Calculated properties

r2SCAN+rVV10 shifted to the HSE06 gap run on PtCOCl₂ [P4₂/m] finished: E_onset (direct absorption, α = 1/μm) = 3.45 eV, calculated onset energy in excess of the band gap E_g = 0.63 eV, E_onset (direct absorption, α = 10/μm) = 3.89 eV, α_direct at λ = 589 nm = 0.00 per μm, ideal solar cell efficiency for a 0.5 μm thick absorber with direct absorption only = 2.2 %
DFT-r2SCAN run on Mg₄Sb₂O₉ [P-1] finished: heat of formation = -2.36 eV atom⁻¹